First-principles data

Q: What does DFT-HSE06 give for a neutral O vacancy (site 2 of 4) in Na2MnSiO4 in Pc (32-atom cell, from the pure elements) (remark: doubtful: it includes the strain energy of another functional's geometry)?
A: The formation energy is 5.59 eV.

Q: What does SevenNet-l3i5 (machine-learned potential) give for a neutral P vacancy (site 2 of 6) in Ga4P3As in Pm (32-atom cell, from the pure elements)?
A: The formation energy is 2.67 eV.